Within HSEsol, AgCuMgSiTe4 (I-4) is found to have a volume of 28.6 Å³ per atom.
Within r2SCAN+SOC, SnPb2SSeTe (Amm2) is found to have a formation energy of -0.43 eV per atom.
Within PBEsol, ZrRuN (P4/nmm) is found to have a density of states within about 0.2 eV of the Fermi level of 0.734 states/eV per atom, a shear modulus (Hill average) of 144.3 GPa, a Young's modulus (Hill average) of 367.4 GPa, an elastic constant C11 of 443.7 GPa, an elastic constant C12 of 226.4 GPa and an elastic constant C13 of 157.5 GPa.
Within GFN1-xTB (tight binding), SbGa3P4 (P3m1) is found to have a lowest optical phonon at the zone centre (negative if imaginary) of -31.60 cm⁻¹.
Within PBEsol0, cristobalite-type germania (P41212) is found to have a calculated smallest direct gap of 6.128 eV. When GeO2 (rutile, P42/mnm) is measured, the band gap is 4.68 eV.
Within r2SCAN, CaBi2ZrO6 (R3) (at 6 GPa) is found to have a volume of 14.1 Å³ per atom.
Within MACE-MPA-0 (machine-learned potential), Cd3N2 (cadmium nitride) (P63/mmc) is found to have a lowest optical phonon at the zone centre (negative if imaginary) of 41.17 cm⁻¹.
Within PBEsol, Ti6InGa (P-6m2) is found to have an elastic constant C33 of 238.4 GPa, an elastic constant C44 of 46.99 GPa, a Poisson's ratio (Hill average) of 0.317, a longitudinal speed of sound in a polycrystal of 5.689 km/s, a transverse speed of sound in a polycrystal of 2.945 km/s and an elastic Debye temperature of 384.6 K.
Within PBEsol, Pb3TeO4I2 (Amm2) is found to have a shear modulus (Hill average) of 23.89 GPa, a Young's modulus (Hill average) of 60.95 GPa, a Poisson's ratio (Hill average) of 0.276, a longitudinal speed of sound in a polycrystal of 3.086 km/s and a transverse speed of sound in a polycrystal of 1.717 km/s.
Within GFN1-xTB (tight binding), Al5P4As (I-4m2) is found to have a volume of 21.5 Å³ per atom.
Within MACE-MPA-0 (machine-learned potential), Sc3Pd2Ni (P4/mmm) is found to have a formation energy of -0.77 eV per atom.
HfTiN2S (I4mm) was studied in PBEsol (remark: doubtful), where its mean electron effective mass equals 0.25 electron masses.
Within HSE06, SnSi3 (P2/m) is found to have a calculated smallest direct gap of 0.615 eV.
Within r2SCAN, Sn4GeSi3 (Pmm2) is found to have a lattice constant a of 4.244 Å, a lattice constant b of 4.280 Å, a lattice constant c of 12.11 Å, a density of 4.770 g/cm³ and a mean distance to the nearest neighbour of 2.572 Å.
Hf4Nb3 (I4/mmm) was studied in HSE06, where its calculated band gap equals 0.00 eV.
MgNb2Ir3 (P4/mmm) was studied in HSE06, where its volume equals 15.5 Å³ per atom.